Simulation summary

silicon (100) surface in the 2×1 reconstruction with one hydrogen atom bonded to each dimer atom, Co atom (in C2HCoO2; bonded to H and 2 C, and to 3 Si of the surface) of the adsorbed product of the step Si-H* + CoCp(CO)2 → Si-Co(CO)2* + CpH, at a coverage of 0.85/nm² by HSE06 ΔSCF on r2SCAN+rVV10 geometries (remark: its lab check passed, but had no case like this; its calibration, in a metal, may not carry over; the product may have lower forms; less sure for a transition metal in a compound) -> E$_B$(Co 2p3/2) (adsorbate-free surface E$_{vac}$ = 0, calibrated to one experimental line) 784.08 eV
hydroxylated m-ZrO$_2$($\bar{1}$11) at a bridging OH coverage of 4.5 nm⁻², Co atom (in C12H10Co2O6; bonded to 4 C and Co, and to O of the surface) of reacted dicobalt hexacarbonyl tert-butylacetylene (rearranged), at a coverage of 0.75/nm² by PBEsol ΔSCF on r2SCAN+rVV10 geometries (remark: its lab check passed, but had no case like this; its calibration, in a metal, may not carry over; other products may be lower; less sure for a transition metal in a compound) -> E$_B$(Co 2p3/2) (adsorbate-free surface E$_{vac}$ = 0, calibrated to one experimental line) 785.91 eV